First-principles data

optPBE-vdW run on Sn2Pt2S7Se (space group Pm), Cl substituting for S (site 7 of 7), 1 in 14 finished: calculated gap between filled and empty levels = 0.077 eV
HSE06 hybrid DFT run on TiPtNiZn (space group I-4m2) (remark: doubtful: it includes the strain energy of another functional's geometry) finished: formation energy = -0.72 eV per atom
HSE06 hybrid DFT run on Zn3STe2 (space group P63mc, hexagonal), neutral sulfur antisite on the tellurium site (site 1 of 2), periodic cell with 36 atoms finished: calculated widest gap near the Fermi level = 1.274 eV, calculated gap between filled and empty levels = 1.274 eV
r2SCAN meta-GGA run on Cd2MgZnSTe3 (space group Cm) finished: volume = 30.5 Å³ per atom
HSE06 hybrid DFT run on Ag3SF2 (space group Immm, orthorhombic), (0 1 0) surface, film 9.8 angstroms in thickness finished: density of states within about 0.2 eV of the Fermi level = 0.213 states/eV per atom
PET-OMat-S (machine-learned potential) run on Cr8BC3 (space group C2, monoclinic) finished: highest zone-centre vibration of the computed cell = 636.2 cm⁻¹, energy of mixing from Cr2B and Cr2C in the Fddd structure = -6.444 meV/atom
HSE06 hybrid DFT run on CsRb2Cr3Se6 (space group Cm, monoclinic) finished: volume = 25.4 Å³ per atom
r2SCAN+SOC run on Ba2SrCa (space group F-43m) finished: density of states within about 0.2 eV of the Fermi level = 1.375 states/eV per atom
PBEsol+SOC run on barium aluminum tantalate (Ba2AlTaO6) (space group Fm-3m, cubic), tungsten on the tantalum site, substituted fraction x = 1/4 finished: net spin moment of the cell = 0.968 μB, largest spin moment on one atom = 0.625 μB, largest orbital moment on one atom, in size = 0.476 μB
BEEF-vdW run on RuAgCu2 (space group P3m1, trigonal), (11-20) surface, film 6.6 angstroms in thickness finished: magnetic moment = 0.00 μB per atom
r2SCAN meta-GGA run on TiW2 (space group I4/mmm), (100) surface, 11.0 Å film finished: density of states within about 0.2 eV of the Fermi level = 0.917 states/eV per atom
DFT (PBEsol) run on HfNb2CN2 (space group I4mm, tetragonal) finished: elastic constant C33 = 542.8 GPa, elastic constant C44 = 121.8 GPa, Poisson's ratio (Hill average) = 0.261, longitudinal speed of sound in a polycrystal = 7.184 km/s, transverse speed of sound in a polycrystal = 4.085 km/s, elastic Debye temperature = 606.9 K
DFT (PBEsol) run on HfTaAl4 (space group F-43m, cubic), neutral aluminum antisite on the hafnium site, periodic cell with 48 atoms finished: density of states within about 0.4 eV of the Fermi level = 0.439 states/eV per atom
DFT (PBEsol) run on palmierite-type strontium orthovanadate, magnesium on the vanadium site, substituted fraction x = 1/4 finished: net spin moment of the cell = 3 μB, largest spin moment on one atom = 0.701 μB
r2SCAN meta-GGA run on Ni3Ti-type TiPt3, rhodium on the titanium site (site 2 of 2), substituted fraction x = 1/12 finished: density of states within about 0.4 eV of the Fermi level = 0.588 states/eV per atom, spin polarisation near the Fermi level = -12.90 %
DFT (PBEsol) run on BeCd2O3 (space group Cmc21, orthorhombic), (1 1 0) surface, film 15.0 angstroms in thickness finished: electron affinity = 5.17 eV
r2SCAN meta-GGA run on InMn2GaO6 (space group R3, rhombohedral), silicon on the gallium site, substituted fraction x = 1/4 finished: lattice constant a = 5.110 Å, lattice constant c = 14.04 Å, mean distance from the doped site to its 6 nearest neighbours = 1.819 Å, change in volume per atom = -0.521 %
N12 run on ytterbium hexaboride (YbB6) (space group Pm-3m, cubic), (1 1 0) surface, film 11.6 angstroms in thickness finished: work function = 4.85 eV; vs lab value: YbB6 (Pm-3m): work function = 3.13 eV (thermionic)
GAM run on Ag3Cu5 (space group Cmmm, orthorhombic) finished: volume = 15.2 Å³ per atom
r2SCAN meta-GGA run on 15R-silicon carbide (space group R3m, rhombohedral), magnesium on the silicon site (site 4 of 5), substituted fraction x = 1/35 finished: substitution energy = 4.54 eV
PET-OMat-S (machine-learned potential) run on MgCo3Al2 (space group P4/mmm, tetragonal) finished: formation energy = -0.36 eV per atom
r2SCAN meta-GGA run on MnP-type PdSi (space group Pnma), (110) surface, 8.7 Å film finished: density of states within about 0.2 eV of the Fermi level = 0.286 states/eV per atom
HSE06 hybrid DFT run on Ag2BiSbF8 (space group I4/mmm, tetragonal) (remark: doubtful: the cell and its end members may not have kept one structure) finished: energy of mixing from AgBiF4 and AgSbF4 in the P4/mmm structure = 0.152 meV/atom
HSE06 hybrid DFT run on TiPt8 (space group I4/mmm, tetragonal), germanium on the platinum site (next to 11 Pt and 1 Ti), 2.5% Ge substitution finished: density of states within about 0.4 eV of the Fermi level = 0.628 states/eV per atom